a-SiO2 (4.1 OH/nm²), reaction O-H* + CCTBA → O-Co2(CO)6(C6H10·H)* (CCTBA = dicobalt hexacarbonyl tert-butylacetylene) at a full inhibitor layer of (dimethylamino)trimethylsilane (bound by SiMe3(NMe2) + H* → SiC3H9* + C2H7N; 2.8 per nm²), cell footprint 1.45 nm²
functional: rev-vdW-DF2//r²SCAN+rVV10
remark: not checked against measurements; a structure isn't fully relaxed; from a constrained structure, not a true saddle; one patch of a glass that a learned potential made; other bonds change too; the slab has a lower form
transition-state energy (relative to the separated reactants): 3.85 eV
activation barrier (from the adsorbed state): 4.40 eV
shift of the transition-state energy by the inhibitor (inhibited less uninhibited surface, each at its best site): 3.38 eV

bare TiN(100), reaction Co(iPr-amd)2 → C16H33CoN4* + H* (by C-H scission, with the H going to the surface's N; Co(iPr-amd)2 = bis(N,N'-diisopropylacetamidinato)cobalt), 1.78 nm² cell
functional: optB88-vdW//r²SCAN+rVV10
remark: r2SCAN+rVV10 missed its lab check on barriers
transition-state energy (relative to the separated reactants): -2.06 eV

a-HfO2 (6.7 OH/nm²), reaction O-H* + Y(MeCp)3 → O-Y(MeCp)2* + MeCpH (Y(MeCp)3 = tris(methylcyclopentadienyl)yttrium), cell footprint 1.19 nm²
functional: rev-vdW-DF2//r²SCAN+rVV10
remark: r2SCAN+rVV10 missed its lab check on barriers; a lower path may exist; one patch of a glass that a learned potential made
transition-state energy (relative to the separated reactants): -0.82 eV

bare ruthenium(0001), reaction C4H10N* + H2 → BuNH2 + H* at a full inhibitor layer of butylamine (bound by BuNH2 → C4H10N* + ½ H2; 2.5 per nm²), cell footprint 1.57 nm²
functional: r²SCAN+rVV10
remark: this method missed its lab check on layers' densities and losses; a lower path may exist
transition-state energy (relative to the separated reactants): 0.20 eV
largest barrier from a minimum on the path itself: 0.64 eV

bare Cu(111), reaction [C5H7O2]* + HfCp(OMe)3 → OMe* + [C5H7O2]Hf(C5H5)(OMe)2* (HfCp(OMe)3 = (cyclopentadienyl)trimethoxohafnium) at a full inhibitor layer of acetylacetone (enol) (bound by Hacac → C5H7O2* + ½ H2; 2.7 per nm²), 1.48 nm² cell
functional: optB88-vdW//r²SCAN+rVV10
remark: not checked against measurements; a higher saddle may lie on the way; an unconfirmed saddle
transition-state energy (relative to the separated reactants): 0.13 eV
activation barrier (from the adsorbed state): 0.95 eV

bare tungsten(110), reaction [C2H3O2]* + MoO2(acac)2 → acac* + [C2H3O2]MoO2(acac)* (MoO2(acac)2 = bis(acetylacetonato)dioxomolybdenum) at a full inhibitor layer of acetic acid (bound by AcOH → C2H3O2* + ½ H2; 7.4 per nm²), cell footprint 1.48 nm²
functional: rev-vdW-DF2//r²SCAN+rVV10
remark: not checked against measurements; a surface atom is drawn up, over an unknown barrier; from a constrained structure, not a true saddle
transition-state energy (relative to the separated reactants): 6.53 eV
activation barrier (from the adsorbed state): 7.24 eV

Mo(110) with a (2×1) overlayer of 0.5 ML O in threefold hollow sites, reaction MoCl5 → MoCl4* + Cl* at a full inhibitor layer of butanethiol (bound by BuSH → C4H9S* + ½ H2; 5.0 per nm²), cell footprint 1.82 nm²
functional: r²SCAN+rVV10
remark: not checked against measurements; from a constrained structure, not a true saddle
transition-state energy (relative to the separated reactants): 0.88 eV